First-principles data

1. Mo2STe3 (Pmn21, orthorhombic), two-dimensional (2D) nanosheet, 1 layer: r2SCAN+rVV10 mean distance to the nearest neighbour 2.564 Å, height between the outermost atoms 3.739 Å, lattice constant a 3.444 Å, lattice constant b 5.952 Å
2. InAlTe3 (R3m, rhombohedral), two-dimensional (2D) nanosheet, 1 layer: rVV10 (remark: doubtful) work function 5.4 eV
3. YbBi2O4I (P4/mmm, tetragonal), nitrogen incorporated on the oxygen sublattice, 1 in 16: DFT-r2SCAN (remark: doubtful: two programs disagree under PBEsol) density of states within about 0.4 eV of the Fermi level 1.329 states/eV per atom
4. Cd5Zn2Te7 (R3m), neutral Cd vacancy (site 1 of 5), 42-atom cell, from the pure elements: DFT-HSE06 (remark: doubtful: it includes the strain energy of another functional's geometry) formation energy 3.4 eV